Formula, Symmetry, Case, Functional, Remark, Result
CrIr3, Pm-3m, "(111) surface, 6.5 Å film", HISS, doubtful, work function Φ 4.91 eV
(11-20)-oriented MgYPt2Si2 surface, P-3m1, 8.4 Å thick layer, DFT-r2SCAN, -, nearest-neighbor distance averaged over all atoms 2.546 Å; slab thickness between the outermost nuclei 6.734 Å; minimum nearest-neighbour distance 2.361 Å
ordered PbSe0.625Te0.375, R-3m, -, HSEsol+SOC, -, calculated E_LUMO − E_HOMO 0.169 eV
(110)-oriented zirconia surface, C2/m, 9.0 Å thick layer, DFT-PBEsol, -, ionisation energy 7.09 eV